Computed values

formula; system; functional; remark; result
α-cristobalite SiO2(101) with 4.9 single silanols per nm²; "reaction O-Hf(C5H5)(OH)2* + H2O → O-Hf(OH)3* + CpH (co-reactant's ligand exchange; following O-H* + HfCp(NMe2)3 → O-Hf(C5H5)(NMe2)2* + HNMe2 and then O-Hf(C5H5)(NMe2)2* + H2O → O-Hf(C5H5)(NMe2)(OH)* + HNMe2 and then O-Hf(C5H5)(NMe2)(OH)* + H2O → O-Hf(C5H5)(OH)2* + HNMe2; the grafted Hf is bonded to one O of the surface), 1.63 nm² cell"; r2SCAN+rVV10; -; "net charge of the reacting Hf atom from Bader analysis of the transition state 2.67 e; net charge of the reacting O atom from Bader analysis of the transition state -1.24 e; net charge of the reacting H atom from Bader analysis of the transition state 0.44 e"
a-HfO2 slab with 6.7 surface OH per nm²; "reaction O-H* + Hf(NMe2)4 → O-Hf(NMe2)3* + HNMe2 (Hf(NMe2)4 = tetrakis(dimethylamido)hafnium) at a full inhibitor layer of hexafluoroacetylacetone (enol) (bound by Hhfac + OH* → C5HO2F6* + H2O; 2.5 per nm²), less one molecule per cell,, surface cell area 1.19 nm²"; r2SCAN+rVV10; "one patch of a glass that a learned potential made; the reference layer relaxed to a lower form"; "qB(reacting Hf, TS) from Bader charge analysis 2.44 e; qB(reacting N, TS) from Bader charge analysis -1.20 e"
bare Ru(0001); "reaction HfCl4 → HfCl3* + Cl* at a full inhibitor layer of trichloro(propyl)silane (bound by Si(nPr)Cl3 → SiC3H7Cl* + 2 Cl*; 1.3 per nm²), less one molecule per cell,, 1.57 nm² cell"; r2SCAN+rVV10; "an unconfirmed saddle; the inhibitors move aside, over an unknown barrier"; "qB(reacting Hf, TS) from Bader charge analysis 2.07 e; qB(reacting Cl, TS) from Bader charge analysis -0.56 e"
bare TiSi2 (C54) (001); "reaction HfCl4 → HfCl3* + Cl* at a full inhibitor layer of pyridine (bound by pyridine → C5H4N* + H*; 3.8 per nm²), less one molecule per cell,, surface cell area 1.57 nm²"; r2SCAN+rVV10; the slab has a lower form; "qB(reacting Hf, TS) from Bader charge analysis 2.05 e; qB(reacting Cl, TS) from Bader charge analysis -0.66 e"
bare WC(0001), ending in W; reaction Hf(NMe2)4 → Hf(NMe2)3* + NMe2* (Hf(NMe2)4 = tetrakis(dimethylamido)hafnium), surface cell area 0.88 nm²; r2SCAN+rVV10; crowded by its periodic images; "qB(reacting Hf, TS) from Bader charge analysis 2.13 e; qB(reacting N, TS) from Bader charge analysis -1.23 e"
bare Cu(111); "reaction Hf(NMe2)4 → Hf(NMe2)3* + NMe2* (Hf(NMe2)4 = tetrakis(dimethylamido)hafnium) at a full inhibitor layer of (dimethylamino)dimethyl(octyl)silane (bound by SiMe2(nOct)(NMe2) → SiC12H28N* + ½ H2; 1.3 per nm²), 1.48 nm² cell"; r2SCAN+rVV10; "an unconfirmed saddle; the inhibitors move aside, over an unknown barrier"; "qB(reacting Hf, TS) from Bader charge analysis 2.28 e; qB(reacting N, TS) from Bader charge analysis -1.15 e"
β-Si3N4(0001) with 6.0 NH2 and 6.0 NH per nm²; "reaction N-Hf(NMe2)3* + NH3 + NH3 → N-Hf(NH2)(NMe2)2* + HNMe2 + NH3 (co-reactant's ligand exchange; following N-H* + Hf(NMe2)4 → N-Hf(NMe2)3* + HNMe2; the grafted Hf is bonded to one NH and one NH2 of the surface), 1.50 nm² cell"; r2SCAN+rVV10; -; net charge of the reacting Hf atom from Bader analysis of the transition state 2.50 e
bare Mo(110); reaction HfCl4 → HfCl3* + Cl* (dissociative adsorption), 1.12 nm² cell; r2SCAN+rVV10; -; "net charge of the reacting Hf atom from Bader analysis of the transition state 1.64 e; net charge of the reacting Cl atom from Bader analysis of the transition state -0.68 e"